Simulation summary

When the gas-phase dissociation Pt(CO)2(SMe2)⁺ → Pt(CO)(SMe2)⁺ + CO is calculated with ωB97M-V//ωB97X-D3(BJ) (remark: not checked against measurements; far from the other functionals), the fragmentation energy at 0 K is 1.02 eV. We ran transition-state theory on HSE06-D3(BJ)//r2SCAN+rVV10 on (2,4-dimethylpentadienyl)(ethylcyclopentadienyl)ruthenium adsorbed on a full inhibitor layer of acetic acid (bound by AcOH + OH* → C2H3O2* + H2O; 0.7 per nm²) on methylated amorphous SiO2 (a model of SiOCH), with 2.8 Si-CH3 and 1.4 OH per nm² (1.45 nm² cell) (remark: not checked against measurements; one patch of a glass that a learned potential made; the slab may have a lower form; with estimated vibrations) and found that its common logarithm of k_des in s⁻¹ for the molecularly adsorbed species leaving intact at 150 °C is 10.9 and its common logarithm of k_des in s⁻¹ for the molecularly adsorbed species leaving intact at 250 °C is 12.4.